Simulation summary

| crystal | system | method | remark | result |
|---|---|---|---|---|
| initially bare Si(100), with buckled dimers (p(2×2)), after adding 13.5 F per nm² | one impact of a neutral 5 eV F atom, incident along the normal, aimed at a point 0.1 Å from the highest Si atom, on a line that passes 1.30 Å from F 0.8 Å above the top and 1.50 Å from F 0.6 Å above the top, slab at 0 K, at the moment of the greatest force on the projectile | r2SCAN molecular dynamics | the total energy wasn't well conserved; one trajectory, not a mean | kinetic energy (KE) of the impinging particle 1.29 eV |
| monolayer of WSe2 | one impact of a neutral 15 eV Ar atom, incident along the normal, on a line that passes 0.51 Å from Se at the top and 1.48 Å from W 1.7 Å below the top, slab at 0 K, depths below the host's highest atom, negative above it | r2SCAN molecular dynamics | one trajectory, not a mean | projectile KE after 1.3 fs 15.01 eV; projectile KE after 8.9 fs 14.93 eV; projectile KE after 16.6 fs 14.12 eV; projectile KE after 24.9 fs 9.60 eV; projectile KE after 31.3 fs 3.46 eV; projectile KE after 40.8 fs 2.13 eV |
| bare Si₀.₅Ge₀.₅(100)-p(2×2) with asymmetric dimers | one impact of a neutral 35 eV Ar atom, incident along the normal, aimed at a point 0.1 Å from the highest atom, which is Ge, on a line that passes 0.09 Å from Ge at the top and 1.84 Å from Ge 1.7 Å below the top, slab at 0 K, depths below the host's highest atom, negative above it | r2SCAN molecular dynamics | one trajectory, not a mean | projectile KE after 1 fs 35.00 eV; projectile KE after 6 fs 34.87 eV; projectile KE after 11 fs 34.10 eV; projectile KE after 16.2 fs 30.49 eV; projectile KE after 23.4 fs 3.76 eV; projectile KE after 43.8 fs 2.78 eV |
| rearranged form of bare β-Si3N4(0001) | one impact of a neutral 5 eV Cl atom, incident along the normal, aimed at a point 0.1 Å from the highest Si atom, on a line that passes 0.10 Å from Si 0.6 Å below the top and 1.66 Å from N at the top, slab at 0 K, depths below the host's highest atom, negative above it | r2SCAN molecular dynamics | one trajectory, not a mean | projectile KE after 1.3 fs 5.27 eV; projectile KE after 13 fs 5.47 eV; projectile KE after 24.4 fs 5.80 eV; projectile KE after 36 fs 3.72 eV; projectile KE after 40.4 fs 1.08 eV; projectile KE after 76.9 fs 0.25 eV |
| GaN(0001) at an Cl coverage of 3/4 relative to the outermost Ga atoms | one impact of a neutral 50 eV Ar atom, perpendicular impact 0.1 Å from the topmost atom (Cl), trajectory 0.13 Å from Cl at +2.1 Å relative to the top and 0.40 Å from Ga at the top, substrate T = 0 K, depth referenced to the highest host atom, negative values above it | r2SCAN molecular dynamics | one trajectory, not a mean | projectile KE after 42.9 fs 2.04 eV; projectile KE after 62.2 fs 2.00 eV; projectile KE after 82.4 fs 1.97 eV; projectile KE after 103.3 fs 2.09 eV; projectile KE after 124.3 fs 2.21 eV |
| surface-chlorinated monoclinic HfO₂(-111), Cl coverage 2.3 terminal + 6.9 bridging per nm² | one impact of a neutral 25 eV Ar atom, polar angle 0°, aim offset 0.1 Å from the middle of the largest open gap between the top atoms, incoming line 0.14 Å from O (0.6 Å below top) and 1.89 Å from Hf (0.1 Å below top), 0 K substrate, at the moment the projectile feels the largest force | r2SCAN molecular dynamics | the total energy wasn't well conserved; one trajectory, not a mean | kinetic energy (KE) of the impinging particle 7.17 eV |
| pristine Mo(110) | one impact of a neutral 25 eV Ar atom, normal incidence, aimed 0.1 Å from the topmost Mo atom, impact parameters 0.10 Å to top-layer Mo and 1.47 Å to Mo lying 2.1 Å below the top, slab temperature 0 K, depth measured from the topmost host atom (negative above it) | r2SCAN molecular dynamics | one trajectory, not a mean | projectile KE after 41.7 fs 5.70 eV; projectile KE after 53.7 fs 6.43 eV; projectile KE after 65.3 fs 6.58 eV; projectile KE after 76.8 fs 6.60 eV |
| α-quartz SiO₂(0001) with 9.7 geminal silanols per nm² after 6.3 OH per nm² were exchanged for Cl | one impact of a neutral 25 eV Ar atom, normally incident, aimed 1.52 Å from Cl at height 0.7 Å and 1.33 Å from O at depth 2.2 Å, substrate temperature 0 K, depths relative to the highest substrate atom, negative above it | r2SCAN molecular dynamics | one trajectory, not a mean | projectile KE after 39.4 fs 14.63 eV; projectile KE after 46.9 fs 13.35 eV; projectile KE after 57.4 fs 6.15 eV; projectile KE after 99.4 fs 0.97 eV; projectile KE after 259.9 fs 0.24 eV; projectile KE after 393.4 fs 1.59 eV |